Calculations on the intermediate in the aqueous oxidation of the Si-H bond of Si(OH)3-H by H2SO5 (3 further explicit waters, etchant at 1 mol/L, its parts already together, multistep oxidation; at this point: adduct) with ωB97M-V/SMD//B3LYP-D4 yield a Wiberg bond order between the central Si and the leaving H of 0.80, an IAO charge on the central Si atom of 1.64 e and an IAO charge q(H) of the leaving atom of -0.23 e. Calculations on the transition state in the aqueous oxidation of the Si-H bond of Si(GeH3)3-H (a cluster model of SiGe) by H2SO5 (3 further explicit waters, etchant at 1 mol/L, its parts already together, one-step oxidation; at this point: Si-O forms, H-O forms, Si-H breaks, O-O breaks and 2 H transfers) with ωB97M-V/SMD//B3LYP-D4 (remark: probably too high, as this functional overestimates saddles with a long O-O bond) yield a Wiberg bond order between the central Si and the leaving H of 0.67, an IAO charge on the central Si atom of 0.16 e, an IAO charge q(H) of the leaving atom of -0.01 e and a forming-bond Si–O Wiberg index of 0.10. With ωB97M-V/SMD//B3LYP-D4, we obtain for the first transition state in the aqueous cleavage of the Si-H bond of SiH2(NH2)-H (a cluster model of hydrogen-rich nitride or polysilazane) by water (3 further explicit waters, in pure water, associative path; at this point: Si-O forms and 4 H transfers) a Wiberg bond order between the central Si and the leaving H of 0.92, an IAO charge on the central Si atom of 0.94 e, an IAO charge q(H) of the leaving atom of -0.17 e and a forming-bond Si–O Wiberg index of 0.30.